Simulation summary

* CsYCd3S5 (R3m, no. 160): r²SCAN net magnetic moment 0.00 μB/atom